{"compound": "Mg_i in amorphous Zn₂SiO₄", "system": "for q = +2, averaged over cells with only the lowest-energy site of each counted", "method": "r2SCAN", "remark": "this method missed its lab check; a learned potential made the glass", "shortest Mg–X distance (X = any atom) [Å]": 2.00}